First-principles data

Formula  Symmetry  System  Functional  Remark  ¹⁷O isotropic hyperfine coupling constant [MHz]  Axial component of the ¹⁷O hyperfine tensor, (A∥ − A_iso)/2 [MHz]
alpha-quartz SiO₂  P3₂21, no. 154  nitrogen atom occupying an oxygen lattice site adjacent to a copper interstitial defect, charge +2, spin 1, about C1 symmetry, nucleus: O with 2 Si at 1.59 to 1.63 Å, 2.61 Å from the atom with the most spin  r²SCAN on HSE06 geometries  in a test radical the isotropic part was over 25% off the all-electron value  -8.49  -4.51